monoclinic Na₄AlGaF₁₀ (space group C2/m); AM05 (remark: doubtful: it includes the strain energy of another functional's geometry); energy of mixing ΔE_mix (reference states: Na₂AlF₅ and Na₂GaF₅, both in space group Immm): 2.115 meV per atom